Computed values

crystal  symmetry  case  functional  remark  maximum zone-center phonon frequency (no LO-TO splitting) [cm-1]  experiment
MnTlAl2  I4/mmm  -  r2SCAN  not the ground state; without LO-TO splitting  240  -
Ag₃As₁₁  Cm, no. 8  -  PBEsol  without LO-TO splitting  269  -
ordered In₀.₂Al₀.₈P  R3m, no. 160  under 4.5 GPa pressure  PET-OMAD-S (machine-learned potential)  without LO-TO splitting  488  -
NaSrInF₆  P312, no. 149  under 10 GPa pressure  PBEsol  without LO-TO splitting  542  -
Ag₂AlBS₄  I4̄, no. 82  +1.5% equibiaxial strain in (001), other strain components zero  r2SCAN  without LO-TO splitting  582  -
IrAgSn₄  P4/mmm, no. 123  -  PBEsol  without LO-TO splitting  162  -
beta-tin  -  (110)-plane biaxial strain: +2%  HSE06  without LO-TO splitting  123  Sn (β-Sn, I41/amd): highest zone-centre phonon = 126.6 cm⁻¹ (Γ5 mode, zero-pressure value of fit to pressure data, Raman spectroscopy)
cobalt metaphosphate (CoP₂O₆)  P3̄1m, no. 162  -  r2SCAN  not the ground state; without LO-TO splitting  874  -